According to HSE06 ΔSCF on r²SCAN+rVV10 geometries, a C atom (in a molecule with no bond to the surface; bonded to 3 H and C) of intact adsorbed EtOH on α-cristobalite SiO2(101) slab with single (Q3) silanols at a coverage of 4.9 nm⁻² (0.61 nm⁻² coverage) (remark: not checked against measurements) has a core-level C 1s binding-energy shift (relative to C bonded to 3 H and C in gaseous EtOH) of 0.18 eV.

According to RPBE ΔSCF on r²SCAN+rVV10 geometries, a C atom (in C2H8NSi; bonded to 3 H and N; one of 2 alike) of reacted SiH3(NMe2) (split into C2H8NSi (on Mo and O) and H (on Mo)) on Mo(110), with half a layer of O in threefold hollows (2×1) (coverage 0.89 per nm²) (remark: not checked against measurements; other products may be lower) has a core-level C 1s binding-energy shift (relative to C bonded to 3 H and N in gaseous SiH3(NMe2), after adding the adsorbate-free surface's work function) of -0.78 eV.

According to PBEsol ΔSCF on r²SCAN+rVV10 geometries, a C atom (bonded to H and 2 C, and to Ru of the surface; one of 2 alike) of intact adsorbed Mo(C6H6)2 on pristine Ru(0001) (0.99 nm⁻² coverage) (remark: not checked against measurements; partly dissociated, with a bond stretched by over 18%; at best metastable, as a reacted form is lower) has a core-level C 1s binding-energy shift (relative to C bonded to H, 2 C and Mo in gaseous Mo(C6H6)2, after adding the adsorbate-free surface's work function) of -0.40 eV.